DFT results

Calculations on D022 VPt3 (I4/mmm) (+1.5% uniaxial strain along [110]) with PBEsol yield an electronic DOS in a window of about ±0.2 eV centered on the Fermi energy of 0.951 states/eV per atom, a ⟨vF⟩ of 2.967 10⁵ m/s, a spin polarisation near the Fermi level of 24.78 %, a max. atomic spin moment ms of 0.446 μB, an E_strained − E_unstrained of 3.357 meV per atom and a σ (uniaxial, tension positive) of 4.918 GPa. In experiments on unstrained VPt3 (phase not stated), the ordered moment is 1 μB (for V, 1.7 K, atomically ordered).

With LDA, we obtain for Si3C (R3m) (at 2.5 GPa) an electronic DOS in a window of about ±0.2 eV centered on the Fermi energy of 0.225 states/eV per atom and a ⟨vF⟩ of 8.389 10⁵ m/s.

With HSE06, we obtain for CaScSeS (R3m) an electronic DOS in a window of about ±0.2 eV centered on the Fermi energy of 0.360 states/eV per atom, a ⟨vF⟩ of 5.757 10⁵ m/s, a modulus of rigidity (Hill average) of 51.22 GPa, a Hill-averaged Young's modulus of 125.1 GPa, a C11 of 139.1 GPa and a C12 of 35.19 GPa.

Calculations on RbKPb₂Sb₂ (P4mm) with r2SCAN+D3(BJ) yield an electronic DOS in a window of about ±0.2 eV centered on the Fermi energy of 0.283 states/eV per atom.

Calculations on MgLu3O (Pm-3m) (+3% biaxial strain in the (111) plane, other dimensions held) with LDA yield an electronic DOS in a window of about ±0.2 eV centered on the Fermi energy of 0.614 states/eV per atom.

With LDA, we obtain for Ge₂S₂SeTe (P3m1) an electronic DOS in a window of about ±0.2 eV centered on the Fermi energy of 0.433 states/eV per atom.

Calculations on Ta2Ru (P4/mmm) with MS0 yield an electronic DOS in a window of about ±0.2 eV centered on the Fermi energy of 0.675 states/eV per atom and a ΔE relative to I4/mmm of 11.77 meV per atom.

With r2SCAN, we obtain for TaWMo₄ (Cmmm) (biaxially strained by -1% in the (010) plane) an electronic DOS in a window of about ±0.2 eV centered on the Fermi energy of 0.446 states/eV per atom, an E_strained − E_unstrained of 5.330 meV per atom and an average in-plane stress (tensile positive) of -5.522 GPa.

With r2SCAN, we obtain for Y₂GaAl (P4/mmm) an electronic DOS in a window of about ±0.2 eV centered on the Fermi energy of 0.359 states/eV per atom, a ⟨vF⟩ of 5.452 10⁵ m/s, a direction-averaged Drude plasma frequency of 4.070 eV, an in-plane Drude plasma frequency of 4.078 eV, an unscreened plasma frequency along c of 4.054 eV and a mean ρ0 × λ over crystal directions of 20.60 10⁻¹⁶ Ω m².

With r2SCAN+D3(BJ), we obtain for Ge3S3SeTe2 (P31m) (on the lattice of Hf3S3SeTe2) an electronic DOS in a window of about ±0.2 eV centered on the Fermi energy of 0.464 states/eV per atom.

Calculations on IrSi (P2₁/c) with HSE12s yield an electronic DOS in a window of about ±0.2 eV centered on the Fermi energy of 0.031 states/eV per atom.

With WC, we obtain for NiB (Pnma) an electronic DOS in a window of about ±0.2 eV centered on the Fermi energy of 0.412 states/eV per atom.

With optB88-vdW, we obtain for Nb₃W (Pm3̄n) ([001]–[110] shear strain: +3.38%) an electronic DOS in a window of about ±0.2 eV centered on the Fermi energy of 1.217 states/eV per atom, an E_strained − E_unstrained of -0.435 meV per atom and a shear stress of -0.036 GPa.

Calculations on RbSr₂Ca₃ (P4/mmm) with MS-PBEl yield an electronic DOS in a window of about ±0.2 eV centered on the Fermi energy of 1.036 states/eV per atom.

Calculations on CrCuTe₄ (P2/m) (biaxially strained by -1.5% in the (100) plane) with LDA yield an electronic DOS in a window of about ±0.2 eV centered on the Fermi energy of 0.433 states/eV per atom, a spin polarisation near the Fermi level of -25.45 % and a max. atomic spin moment ms of 2.688 μB.

Calculations on TiPtHg (P4/nmm) with LDA yield an electronic DOS in a window of about ±0.2 eV centered on the Fermi energy of 0.907 states/eV per atom.

Calculations on Co₃Al₂Ge₂ (Immm) with HSE03 yield an electronic DOS in a window of about ±0.2 eV centered on the Fermi energy of 0.301 states/eV per atom.

With LDA, we obtain for 2H-NbSe₂ (P6₃/mmc) (biaxially strained by +1.5% in the (0001) plane) an electronic DOS in a window of about ±0.2 eV centered on the Fermi energy of 1.002 states/eV per atom, an E_strained − E_unstrained of 5.900 meV per atom and an average in-plane stress (tensile positive) of 2.850 GPa.

Calculations on Pd₃Ag (Cmmm) with HSE06 yield an electronic DOS in a window of about ±0.2 eV centered on the Fermi energy of 0.788 states/eV per atom and a ⟨vF⟩ of 4.228 10⁵ m/s.

With r2SCAN, we obtain for SrTaIr (P4/nmm) an electronic DOS in a window of about ±0.2 eV centered on the Fermi energy of 0.667 states/eV per atom, a direction-averaged Drude plasma frequency of 3.893 eV, an in-plane Drude plasma frequency of 4.658 eV, an unscreened plasma frequency along c of 1.439 eV, a mean ρ0 × λ over crystal directions of 16.42 10⁻¹⁶ Ω m² and an in-plane ρ0 × λ (⊥ c) of 11.46 10⁻¹⁶ Ω m².

Calculations on Sc2GeSe (P63/mmc) with r2SCAN yield an electronic DOS in a window of about ±0.2 eV centered on the Fermi energy of 0.173 states/eV per atom.

With PBEsol, we obtain for BaAuGaSn₂ (I4mm) an electronic DOS in a window of about ±0.2 eV centered on the Fermi energy of 0.333 states/eV per atom, a modulus of rigidity (Hill average) of 26.70 GPa, a Hill-averaged Young's modulus of 69.92 GPa, a C11 of 82.21 GPa, a C12 of 49.60 GPa and a C13 of 49.40 GPa.

Calculations on TiIr₅P (P4/mmm) with TPSS yield an electronic DOS in a window of about ±0.2 eV centered on the Fermi energy of 0.489 states/eV per atom.

Calculations on TiRu3 (P63/mmc) (on the lattice of MoRu3) with PBEsol (remark: doubtful) yield an electronic DOS in a window of about ±0.2 eV centered on the Fermi energy of 1.204 states/eV per atom.